* Ga<sub>2</sub>RhSc<sub>2</sub> (P4/mbm): r2SCAN plasma frequency 3.34 eV, rms Fermi velocity 3.98 ×10⁵ m/s, resistivity times mean free path 18.2 ×10⁻¹⁶ Ω m², lowest plasma frequency 2.05 eV, highest plasma frequency 4.99 eV, resistivity times mean free path along best axis 8.30 ×10⁻¹⁶ Ω m²
* Al<sub>7</sub>Cu<sub>2</sub>Zr<sub>3</sub> (R-3m): r2SCAN plasma frequency 2.78 eV, rms Fermi velocity 4.02 ×10⁵ m/s, resistivity times mean free path 28.0 ×10⁻¹⁶ Ω m², lowest plasma frequency 2.72 eV, highest plasma frequency 2.82 eV, resistivity times mean free path along best axis 26.9 ×10⁻¹⁶ Ω m²
* La<sub>5</sub>As<sub>4</sub>S (Immm): r2SCAN+rVV10 plasma frequency 2.94 eV, rms Fermi velocity 6.36 ×10⁵ m/s, resistivity times mean free path 37.6 ×10⁻¹⁶ Ω m², lowest plasma frequency 2.77 eV, highest plasma frequency 3.07 eV, resistivity times mean free path along best axis 33.8 ×10⁻¹⁶ Ω m²
* CuY<sub>2</sub>Ge (Amm2): r2SCAN plasma frequency 2.45 eV, rms Fermi velocity 3.33 ×10⁵ m/s, resistivity times mean free path 28.6 ×10⁻¹⁶ Ω m², lowest plasma frequency 1.72 eV, highest plasma frequency 3.43 eV, resistivity times mean free path along best axis 15.5 ×10⁻¹⁶ Ω m²
* Ga<sub>2</sub>RhLa<sub>8</sub> (C2/m): r2SCAN plasma frequency 2.18 eV, rms Fermi velocity 2.51 ×10⁵ m/s, resistivity times mean free path 27.8 ×10⁻¹⁶ Ω m², lowest plasma frequency 2.11 eV, highest plasma frequency 2.30 eV, resistivity times mean free path along best axis 25.9 ×10⁻¹⁶ Ω m²
* Ca<sub>2</sub>Rh<sub>5</sub>B<sub>2</sub>Bi (P4/mbm): r2SCAN plasma frequency 2.79 eV, rms Fermi velocity 3.32 ×10⁵ m/s, resistivity times mean free path 24.1 ×10⁻¹⁶ Ω m², lowest plasma frequency 2.61 eV, highest plasma frequency 3.14 eV, resistivity times mean free path along best axis 17.8 ×10⁻¹⁶ Ω m²
* Ga<sub>2</sub>Pt<sub>2</sub>FeMnTi<sub>2</sub> (P-4m2): r2SCAN plasma frequency 2.45 eV, rms Fermi velocity 2.32 ×10⁵ m/s, resistivity times mean free path 20.9 ×10⁻¹⁶ Ω m², lowest plasma frequency 2.39 eV, highest plasma frequency 2.48 eV, resistivity times mean free path along best axis 19.8 ×10⁻¹⁶ Ω m²
* Sr2Pt3Cu (R-3m): r2SCAN plasma frequency 4.18 eV, rms Fermi velocity 5.17 ×10⁵ m/s, resistivity times mean free path 15.7 ×10⁻¹⁶ Ω m², lowest plasma frequency 3.95 eV, highest plasma frequency 4.28 eV, resistivity times mean free path along best axis 15.2 ×10⁻¹⁶ Ω m²
* SnPt<sub>9</sub>Hf<sub>2</sub> (P4/mmm): r2SCAN plasma frequency 1.70 eV, rms Fermi velocity 2.92 ×10⁵ m/s, resistivity times mean free path 55.5 ×10⁻¹⁶ Ω m², lowest plasma frequency 1.36 eV, highest plasma frequency 1.84 eV, resistivity times mean free path along best axis 48.1 ×10⁻¹⁶ Ω m²
* BaAl2Sb2 (R-3m): r2SCAN+rVV10 plasma frequency 0.46 eV, rms Fermi velocity 3.08 ×10⁵ m/s, resistivity times mean free path 798 ×10⁻¹⁶ Ω m², lowest plasma frequency 0.44 eV, highest plasma frequency 0.50 eV, resistivity times mean free path along best axis 772 ×10⁻¹⁶ Ω m²
* Ni<sub>2</sub>YLa<sub>2</sub>B<sub>2</sub>N<sub>3</sub> (I4/mmm): r2SCAN plasma frequency 3.81 eV, rms Fermi velocity 3.95 ×10⁵ m/s, resistivity times mean free path 14.5 ×10⁻¹⁶ Ω m², lowest plasma frequency 2.58 eV, highest plasma frequency 4.29 eV, resistivity times mean free path along best axis 11.6 ×10⁻¹⁶ Ω m²
* SnGaCu<sub>6</sub> (P-6m2): r2SCAN plasma frequency 7.77 eV, rms Fermi velocity 10.3 ×10⁵ m/s, resistivity times mean free path 8.59 ×10⁻¹⁶ Ω m², lowest plasma frequency 7.60 eV, highest plasma frequency 8.10 eV, resistivity times mean free path along best axis 8.05 ×10⁻¹⁶ Ω m²
* ZnRh<sub>2</sub>NiBa<sub>4</sub> (P-6m2): r2SCAN+rVV10 plasma frequency 1.40 eV, rms Fermi velocity 2.73 ×10⁵ m/s, resistivity times mean free path 74.5 ×10⁻¹⁶ Ω m², lowest plasma frequency 0.40 eV, highest plasma frequency 1.69 eV, resistivity times mean free path along best axis 51.5 ×10⁻¹⁶ Ω m²
* Y2IrZn (Amm2): r2SCAN plasma frequency 3.35 eV, rms Fermi velocity 3.88 ×10⁵ m/s, resistivity times mean free path 19.3 ×10⁻¹⁶ Ω m², lowest plasma frequency 2.87 eV, highest plasma frequency 3.63 eV, resistivity times mean free path along best axis 15.7 ×10⁻¹⁶ Ω m²
* In<sub>6</sub>Pd<sub>4</sub>Ba (P-6m2): r2SCAN plasma frequency 4.81 eV, rms Fermi velocity 7.68 ×10⁵ m/s, resistivity times mean free path 17.3 ×10⁻¹⁶ Ω m², lowest plasma frequency 3.82 eV, highest plasma frequency 6.33 eV, resistivity times mean free path along best axis 10.7 ×10⁻¹⁶ Ω m²
* Sc3N2 (R-3m): r2SCAN plasma frequency 2.82 eV, rms Fermi velocity 2.78 ×10⁵ m/s, resistivity times mean free path 19.2 ×10⁻¹⁶ Ω m², lowest plasma frequency 2.02 eV, highest plasma frequency 3.14 eV, resistivity times mean free path along best axis 15.9 ×10⁻¹⁶ Ω m²